Simulation summary

crystal  symmetry  case  method  result
beta-Sr2SiO4  P21/c, no. 14  -  DD-r2SCANH with spin-orbit coupling  calculated bandgap energy 8.18 eV
AgBaTeF  P4/nmm, no. 129  -  r2SCAN+rVV10  mean atomic volume 24.5 Å³/atom
IrNiCa2O6  P21/c, no. 14  neutral O vacancy, O-rich  DFT (r2SCAN)  E_f 3.25 eV
CdCu2GeTe2S2(100)  C2, no. 5  -  DFT (r2SCAN)  γ_surf 0.30 J m-2
InZnSbSe  R3m, no. 160  -  r2SCAN+rVV10  volumetric mass density 5.47 g cm⁻³; energy above the convex hull of competing phases 137 meV/atom; E_coh 2.82 eV atom⁻¹
Y2AsO  R-3m  -  DFT (r2SCAN)  B_0 106 GPa
Al2Rh  Fm-3m, no. 225  elements: metals  DFT (r2SCAN)  lowest E_f (antisite pair) 3.12 eV
olivine-type InLiGeO4  -  -  derived from HSE06, and from the study of self-trapping (r2SCAN, with the carrier's self-interaction removed), with any spin-orbit correction  calculated E_g (incl. any SOC shift) − STH level depth 2.35 eV